the gas-phase dissociative electron attachment e⁻ + GaCl2(PH3) → GaCl(PH3) + Cl⁻ by B2GP-PLYP-D3(BJ)//ωB97X-D3(BJ) (remark: not checked against measurements) -> thermodynamic threshold (T = 0 K) -1.18 eV
a shorted capacitor of polar (Pca21) Hf0.5Zr0.5O2 (001) between RuAl(110) electrodes, 8 cation planes thick, ordered alloy, CsCl-type RuAl strained to fit the film, abrupt single-domain model, polarization counted from cubic fluorite, at the interface that the polarization points away from by r²SCAN+rVV10 (remark: not checked against measurements) -> interlayer spacing between the last cation layer of the film and the first electrode layer 2.72 angstrom, rumpling of the electrode's first atomic plane 0.28 angstrom, net Bader charge on the half of the electrode adjacent to the interface 3.93 e/nm², mean QTAIM charge of the outermost O atoms in the film -1.39 e, greatest out-of-plane protrusion of the film's O atoms past its interfacial cation layer 1.57 angstrom
OH⁻ formation from gaseous Re(OH)2 by electron-induced ion-pair dissociation, leaving Re(OH)⁺ by CCSD(T)//ωB97X-D3(BJ) (remark: not checked against measurements; includes a large, rough spin-orbit shift; a ground state's spin is unsure) -> thermodynamic threshold (T = 0 K) 10.50 eV
gas-phase dissociative electron attachment e⁻ + HfCl(OMe)2 → Hf(OMe)2 + Cl⁻ by r²SCAN-D4//ωB97X-D3(BJ) (remark: not checked against measurements) -> thermodynamic threshold (T = 0 K) 2.05 eV
Cu(CH2N5)(H2O)5⁺ (aq), octahedral, doublet, ligand bound by 1 ring N; ligand, in any protonation state: 5-aminotetrazolate by ωB97M-V/SMD//B3LYP-D4 with 12 explicit outer waters (remark: a structure keeps a stray imaginary mode) -> net IAO charge on the outer-sphere waters 0.33 e
the reaction Ta(CH3C(CH2)CH3)Cl4* → TaCl4* + CH3C(CH2)CH3* on Al-terminated Al3Ta(110) by RPBE//rev-vdW-DF2 -> activation barrier relative to the adsorbed reactant 0.49 eV
monoclinic P21/c Hf0.5Zr0.5O2 co-doped with La (12.5%) and W (6.25%) on the cation sublattice, zero external stress, random alloy modelled by one Hf13Zr13La4W2O64 SQS by r²SCAN+rVV10 (remark: the monoclinic phase is strongly distorted) -> average Bader charge of La 2.16 e, average Bader charge of Hf 2.72 e, average Bader charge of Zr 2.69 e, average Bader charge of W 3.17 e, average Bader charge of O -1.33 e
splitting of Al(C2H5)3* into Al(C2H5)2* + C2H5* on the mixed aluminum/scandium-terminated Al3Sc(111) surface by rev-vdW-DF2 -> stretched Al-C bond length in the TS geometry (bond breaking) 2.63 angstrom, rigid-slab imaginary frequency at the first-order saddle point, given as a positive number 88 cm⁻¹, zero-point energy contribution to the forward activation barrier 0.01 eV
dimerized 2×1 (100) surface of Si0.5Ge0.5 with one hydrogen atom chemisorbed on each dimer atom, band of the symmetric C-H stretch of CH3 bonded to N (6 modes per cell) at the reacting site after the step Si-H* + Hf(NMe2)4 → Si-Hf(NMe2)3* + HNMe2, in-plane cell area of 1.2 nm² by GGA-PBEsol (remark: one random arrangement of the alloy; the product may have lower forms) -> ω_harm (intensity-weighted mean) 2867 cm⁻¹
aqueous etch step in which water, assisted by NH3, cleaves the Si-Si bond of the Si cluster model Si(SiH3)2(OH)-SiH3, 3 extra explicit H2O, [etchant] = 1 M, associative pathway by ωB97M-V/SMD//B3LYP-D4 (remark: this method missed its lab check; rough, as its top isn't a saddle) -> gas-phase electronic component of the free-energy barrier at 25 °C 176.1 kJ/mol, continuum solvation component of the Gibbs free energy barrier at 25 °C -165.6 kJ/mol, zero-point energy contribution to the Gibbs free energy of activation at 25 °C 7.7 kJ/mol, thermal contribution to the activation enthalpy (excluding zero-point energy) at 25 °C -0.9 kJ/mol, activation entropy term −TΔS‡ at 25 °C 55.7 kJ/mol
orthorhombic nickel monosilicide (NiSi) (space group Pnma), slip along [010] on the (101) plane, 1.36 Å gap between the atomic planes sheared past each other, unit cell with b < a < c by LDA on r²SCAN geometries (remark: not checked against measurements) -> γ_usf with in-plane atomic positions held fixed and relaxation along the plane normal 1654 mJ/m²
amorphous InGaZnO4 of low density (5.53 g/cm³), O atom (bonded to 1 Ga and 3 Zn; 3.87 Å from the defect) at an O vacancy (charge +2; the missing O was bonded to 2 Ga and 2 Zn; nearest metals Zn at 2.1 Å, Ga at 2.3 Å, Ga at 2.4 Å, Zn at 2.4 Å and Ga at 2.9 Å) by HSE06 on r²SCAN geometries (remark: such values missed their lab check; a learned potential made the glass) -> ¹⁷O NMR quadrupolar coupling parameter C_Q 1.55 MHz
porous OSG (SiCOH) with CH3/Si = 2/3 (Si27C18O45H54 cell), one H2O molecule, lowest-energy site in one cell, centered 2.43 Å from the nearest atom of the pristine glass, shortest contact H–O 1.93 Å by r²SCAN on r²SCAN+rVV10 geometries (remark: not checked against measurements; the glass is a bond-switching model) -> gas insertion energy E_ins (w.r.t. the free gas, negative for binding) -0.39 eV
adsorbed Mo atom on the Si-terminated tetragonal MoSi2(112) surface precovered with 7.3 Si atoms/nm², in-plane cell area 1.24 nm² by optB88-vdW//rev-vdW-DF2 (remark: the same calculation in rev-vdW-DF2 missed its lab check on clean surfaces; the search may have missed a lower arrangement of the layer) -> formation energy referenced to solid Mo 0.14 eV, change in adsorbate binding energy from the clean surface (positive = weakened, negative = strengthened) -0.57 eV
pair of neutral F and Al atoms in vacuum, pair energy minus the sum of the isolated-atom energies, lowest state found by scalar-relativistic LDA (remark: not checked against measurements) -> interaction potential at an internuclear distance of 0.35 Å 809.9 eV, interaction potential at an internuclear distance of 0.4 Å 569.0 eV, interaction potential at an internuclear distance of 0.45 Å 411.0 eV, interaction potential at an internuclear distance of 0.5 Å 305.1 eV, interaction potential at an internuclear distance of 0.6 Å 182.5 eV, interaction potential at an internuclear distance of 0.7 Å 119.6 eV
gaseous AlCl3(NMe3), name: trichloro(trimethylamine)aluminium by PBE0-D3(BJ)//ωB97X-D3(BJ) (remark: not checked against measurements) -> first vertical ionization energy 10.25 eV, IP_ad (cation is a complex of weakly interacting fragments) 9.13 eV, adiabatic electron affinity EA_ad (anion fragments into a weakly bound complex) 0.26 eV, vertical detachment energy of the anion (weakly bound fragments) 3.79 eV
formation of the FCO⁺/H⁻ ion pair in electron collisions with free HCOF molecules by B2GP-PLYP-D3(BJ)//ωB97X-D3(BJ) (remark: not checked against measurements) -> thermodynamic threshold (T = 0 K) 13.04 eV
cubic copper (Cu) (space group Fm-3m), complex of two chlorine atoms replacing two copper atoms, cell with 108 lattice sites, actual separation 3.19 Å, nominal site separation 3.57 Å, 4 mutual host neighbours by r²SCAN (remark: this method missed its lab check on indium's pairs in Cu and Ag; the interaction reaches far, so further shells and periodic images may matter) -> binding energy (positive for attraction) 0.355 eV
CNH adsorbed on NiAl(110) exposing both Al and Ni atoms by r²SCAN+rVV10//rev-vdW-DF2 (remark: the same calculation in rev-vdW-DF2 missed its lab check) -> reaction energy to form it from the gases CH4, NH3 and H2 2.12 eV
wz-CoO(0001) with 5.7 bridging OH nm⁻², as a model of the native oxide on cobalt, reaction C5H7O2* + H2O → Hacac + OH* at a full inhibitor layer of acetylacetone (enol) (bound by Hacac + OH* → C5H7O2* + H2O; 2.8 per nm²), A = 1.40 nm² per cell by r²SCAN+rVV10 (remark: the saddle may be that of another motion) -> ZPE contribution to the energy of the transition state measured from the separated reactants 0.09 eV
second intermediate in the aqueous cleavage of the Si-Si bond of Si(OH)F2-SiH3 (a cluster model of silicon) by HF2⁻, 3 further explicit waters, etchant at 1 mol/L, associative path; at this point: adduct by B3LYP-D4/C-PCM -> Si–Si distance to the leaving group 2.375 angstrom
amorphous Ga2O3 (a-Ga2O3), O atom (bonded to 3 Ga at 1.86 to 1.94 Å) (the highest in coupling of 3 such), quenched structure 2, no defects by r²SCAN with semicore states (remark: such values missed their lab check; a learned potential made the glass) -> ¹⁷O NMR quadrupolar coupling parameter C_Q 5.79 MHz
amorphous HfO2 surface with an F coverage of 6.7 nm⁻², reaction Hf(acac)4* → Hf vacancy + Hf(acac)4(g) at a top Hf atom (originally bonded to 5 F and 1 O), surface area of 1.19 nm² per cell by RPBE//r²SCAN+rVV10 (remark: not checked against measurements; a state may be metastable; crowded by its periodic images; one patch of a glass that a learned potential made; the surface is metastable, as it has a lower form) -> energy to desorb the etch product -0.81 eV
gas-phase reaction HfCl4 + Si(OH)(OSiH3)3 → Hf(OSi(OSiH3)3)Cl3 + HCl, second reactant: a molecular model of a lone silanol; surface modeled: silica by transition-state theory with Eckart tunneling on PW6B95-D3(BJ)//ωB97X-D3(BJ) (remark: not checked against measurements; another of the model's groups binds in the highest saddle, which may lie too low; overstated, as the saddle lies below the reactants) -> base-10 logarithm of the limiting high-pressure rate constant k∞ in cm³ molecule⁻¹ s⁻¹ at 100 °C -13.7, base-10 logarithm of the limiting high-pressure rate constant k∞ in cm³ molecule⁻¹ s⁻¹ at 200 °C -14.4, base-10 logarithm of the limiting high-pressure rate constant k∞ in cm³ molecule⁻¹ s⁻¹ at 300 °C -14.8, base-10 logarithm of the limiting high-pressure rate constant k∞ in cm³ molecule⁻¹ s⁻¹ at 400 °C -15.0
beta-silicon carbide, boron-hydrogen pair (B_C–H_i), most favourable atomic arrangement for each defect charge by r²SCAN (remark: one charge would lose its carrier to a band; not checked against measurements) -> (+1/0) CTL above the VBM -0.14 eV, d(ET − EV)/dp, +1/0 level 1 meV/GPa, linear pressure coefficient of E_CBM − ε(+1/0) -3 meV/GPa
an adlayer of CH3 on Al-terminated Al3Ti(110), 1.4 nm² cell by RPBE//rev-vdW-DF2 (remark: not checked against measurements; at best metastable in rev-vdW-DF2) -> mean adsorption energy (per adsorbate, negative for favorable adsorption) at a surface density of 7.1 nm⁻² -1.45 eV, mean adsorption energy (per adsorbate, negative for favorable adsorption) at a surface density of 8.6 nm⁻² -1.31 eV, mean adsorption energy (per adsorbate, negative for favorable adsorption) at a surface density of 10.0 nm⁻² -1.17 eV
the gas-phase dissociative electron attachment e⁻ + TiI → Ti⁻ + I by CCSD(T)//ωB97X-D3(BJ) (remark: not checked against measurements; includes a large, rough spin-orbit shift) -> thermodynamic threshold (T = 0 K) 2.86 eV
OH-terminated SiO2(101) (α-cristobalite, single silanols, 4.9 OH nm⁻²), etch step (*O)2SiF2 + NH3(g) → (*O)SiF2(NH2) + *OH (NH3 breaking the Si-O back bond; once the site has reacted with 1 HF), simulation cell of 1.63 nm² by r²SCAN+rVV10 -> pre-reaction highest occupied energy level of the slab with respect to vacuum -8.20 eV, vacuum-aligned LUMO level of the starting slab -1.59 eV, change in surface-normal dipole per cell at the TS vs. the pre-reaction surface (outward positive) 0.24 e Å
Ti–O bond cleavage in TiF3-OTi(OH)3 (a cluster model of TiO2) by OH⁻ in aqueous solution, hydrolysis reaction, 3 additional explicit waters, etchant concentration 1 mol/L by r²SCAN-D4/SMD//B3LYP-D4 (remark: this method missed its lab check; the change with temperature is unreliable; the metal has fewer neighbors than in many solids, so may react far more easily than its film; the metal may hold too few waters; ωB97M-V's barriers on metals are below measured ones; forms with a further bridge, which can be much lower, were left out) -> log₁₀(k_TST/s⁻¹) per bond (80 °C, [etchant] = 1 M) 6.5
diamond cubic silicon, germanium-silicon pair (Ge_Si–Si_i), charge +1, spin 1/2, about Cs symmetry, nucleus: Si with 6 Si at 2.41 to 2.53 Å, part of the defect and with the most spin by r²SCAN on HSE06 geometries (remark: this charge is never the stable one) -> spin-up minus spin-down electron count in the atom's Voronoi cell 0.235 electrons
C2H6* dissociation to 2 CH3* on the Si termination of NbSi2(10-12) by rev-vdW-DF2 (remark: this method missed its lab check) -> activation barrier relative to the adsorbed reactant 2.31 eV, saddle-point energy with respect to the gaseous reactant 2.08 eV
surface reaction CCHCHCC_ads → CCHCHC_ads + C_ads over Ru(0001) by RPBE//rev-vdW-DF2 (remark: not checked against measurements) -> energy change of the surface reaction, each species adsorbed on its own -0.56 eV